1. rhombohedral BaMg2Zn2Ge2 (11-20) surface [#166], t_film = 4.5 Å: HISS theoretical band gap 0.55 eV